| crystal | system | method | remark | result |
|---|---|---|---|---|
| Mo(110), with half a layer of O in threefold hollows (2×1) | C atom (bonded to 3 H and N; one of 8 alike) of intact adsorbed Sn(NMe2)4, coverage 0.89 per nm² | PBEsol ΔSCF on r2SCAN+rVV10 geometries | not checked against measurements; the hole is probably overscreened in this small cell; a charge-transfer final state, so the main line may lie higher | Fermi-referenced carbon 1s binding energy plus the adsorbate-free surface's work function, minus the 1s binding energy of carbon bonded to 3 H and N in gaseous Sn(NMe2)4 0.03 eV |
| α-cristobalite SiO2(101) with 4.9 single silanols per nm² | C atom (in C11H24N3Zr; bonded to H, 2 C and Zr; one of 5 alike) of reacted ZrCp(NMe2)3 (turned into C11H24N3Zr (with H from the slab, on O)), coverage 0.61 per nm² | r2SCAN ΔSCF on r2SCAN+rVV10 geometries | not checked against measurements; other products may be lower | core-level C 1s binding-energy shift (relative to C bonded to H, 2 C and Zr in gaseous ZrCp(NMe2)3) 0.55 eV; initial-state part of the C 1s shift (relative to C bonded to H, 2 C and Zr in gaseous ZrCp(NMe2)3) 1.10 eV; final-state (screening) part of the C 1s shift (relative to C bonded to H, 2 C and Zr in gaseous ZrCp(NMe2)3) -0.55 eV |
| bare Ru(0001) | C atom (bonded to H, 2 C and Ru, and to Ru of the surface; one of 2 alike) of intact adsorbed Ru(EtCp)2, coverage 0.99 per nm² | PBEsol ΔSCF on r2SCAN+rVV10 geometries | not checked against measurements; at best metastable, as a reacted form is lower | ΔEB(C 1s) after adding the work function Φ of the adsorbate-free surface, relative to C bound to H, 2 C and Ru in gaseous (EtCp)2Ru (1.43, 1.43 and 2.18 Å from its non-H neighbors) 0.23 eV |
| amorphous Al2O3 surface at a coverage of 7.2 OH per nm² | C atom (in C2H6Al; bonded to 3 H and Al; one of 2 alike) of reacted AlMe3 (split into C2H6Al (on O) and CH3 (on Al)), adsorption density 0.90 nm⁻² | HSE06 ΔSCF on r2SCAN+rVV10 geometries | not checked against measurements; one small patch, and a learned potential made the glass; the surface is metastable, as it has a lower form; other products may be lower | C 1s core-level shift (CLS) referenced to C coordinated by 3 H and Al in the free AlMe3 molecule -1.41 eV |
| bare Si(100), with buckled dimers (p(2×2)) | C atom (bonded to 2 C and N) of intact adsorbed aniline, coverage 0.85 per nm² | HSE06 ΔSCF on r2SCAN+rVV10 geometries | not checked against measurements; less sure, as electrons probably drifted into a level that the hole pulls down | C 1s BE shift from C bonded to N and 2 C in aniline vapor -0.49 eV |
| (0001) face of beta-Si3N4 bearing 6.0 NH2 and 6.0 NH species per square nanometre | C atom (in CH5AlN; bonded to 3 H and Al) of the adsorbed product of the step N-AlMe2* + NH3 → N-AlMe(NH2)* + CH4 (earlier: AlMe3 monomer binds at N-H and loses Me as CH4), adsorption density 0.67 nm⁻² | PBEsol ΔSCF on r2SCAN+rVV10 geometries | not checked against measurements; the product may have lower forms | C 1s core-level shift (CLS) referenced to C coordinated by 3 H and Al in the free AlMe3 molecule -2.06 eV |
| bare monoclinic HfO2(-111) | C atom (bonded to 3 H and C; one of 4 alike) of intact adsorbed Hf(NEtMe)4, coverage 0.76 per nm² | PBEsol ΔSCF on r2SCAN+rVV10 geometries | not checked against measurements | C 1s XPS chemical shift with respect to C bonded to 3 H and one C in gaseous tetrakis(ethylmethylamido)hafnium -0.17 eV |